Calculated properties

formula & space group & case & method & remark & result \\
\hline
rhombohedral C$_5$PbSi$_4$ & R3m & - & PBE+D3 & doubtful: the gap is so narrow that the bands may be inverted & electron band mass 0.30 m0 \\
HfZrSe4 & - & sheet & GGA-PBEsol & - & a-axis lattice constant 3.733 Å; lattice parameter b 6.442 Å; average nearest-neighbor distance 2.660 Å; distance between the outermost atomic planes 3.153 Å; shortest bond length from Hf to its first coordination sphere 2.655 Å; distance from Hf to its farthest first-shell neighbor 2.661 Å \\